- orthorhombic YBa2TlS5 [#36]: r2SCAN+rVV10 cell volume per atom 27 Å^3/atom
- hexagonal Zn3AuIr2Y3 [#189]: DFT-r2SCAN bare Drude plasma energy 3.52 eV, minimum unscreened ħω_p over polarizations 2.84 eV, lowest-energy plasmon 12.93 eV, Q_LSP (−ε′/ε″) at 633 nm 0.42, solar absorptance of an opaque sample 38 %, T_lum (film thickness 10 nm) 28 %
- orthorhombic AgRhMg4La2 [#38]: DFT-r2SCAN free-carrier plasma frequency 2.89 eV, root mean square (RMS) electron velocity on the Fermi surface 3.85 ×10⁵ m/s, electrical resistivity times electron MFP 24.1 ×10⁻¹⁶ Ω m², minimum plasma frequency 2.00 eV, maximum plasma frequency 3.77 eV, ρλ product along the best axis 14.8 ×10⁻¹⁶ Ω m²
- tetragonal Zn2Au2Sc [#139]: DFT-r2SCAN number of electrons in occupied 3d states per Sc atom 1.9, Sc 3d-band center vs. EF (occupied states) -2.35 eV, number of electrons in occupied 5d states per Au atom 9.7, Au 5d-band center vs. EF (occupied states) -5.21 eV, number of electrons in occupied 3d states per Zn atom 10, Zn 3d-band center vs. EF (occupied states) -7.70 eV